First-principles data

compound & space group & method & result \\
\hline
ThIBr3 & C2/m & r2SCAN+rVV10 & mean Bader charge (Th) 2.40 e; mean Bader charge (I) -0.56 e; mean Bader charge (Br) -0.61 e \\
monoclinic Ca2AlF8 & No. 12 & DFT-r2SCAN & field gradient Vzz (Ca) -1.77 ×10²¹ V/m²; field gradient's asymmetry (Ca) 0.33; quadrupole coupling size (Ca) 1.74 MHz; highest NQR line (Ca) 0.370 MHz; field gradient Vzz (Al) 1.69 ×10²¹ V/m²; field gradient's asymmetry (Al) 0.13 \\
monoclinic Rb3AlO3 & No. 12 & DFT-r2SCAN & electron density of states mass 0.40 m_e; effective density of conduction states at 300 K 6.4e+18 per cm³; distance to the next conduction band 1.92 eV; hole mass 11 m_e; hole density of states mass 8.4 m_e; effective density of valence states at 300 K 6.1e+20 per cm³ \\
cubic U4Ru7As6 & No. 229 & DFT-r2SCAN & nearest neighbours (Ru–As) 2.61 Å; nearest neighbours (U–Ru) 2.95 Å \\